[DFT-PBEsol] WMoGeSi3 (space group P4mm, tetragonal), (110) face, 4.6 Å film: mean nearest-neighbour (NN) spacing = 2.528 Å, distance between the top and bottom atomic planes of the slab = 2.516 Å, closest atom–atom distance = 2.489 Å
[PBEsol+D3] Sn2SSe3 (space group Cm, monoclinic), 2D slab, 3 layers: hole effective mass mh* harmonically averaged over directions = 0.360 m₀
[Stillinger-Weber (force field)] CdZn2S3 (space group I-4m2, tetragonal), (100) face, 7.9 Å film: surface energy = 1.1 J m⁻²
[DFT (LDA)] ZnIn2S4, In(Zn)⁰ in a sheet, 28-atom cell: vertical height h between the lowest and highest atoms = 9.497 Å, average outward displacement of the defect's nearest neighbors = 0.152 Å, largest atomic shift in the host crystal = 0.225 Å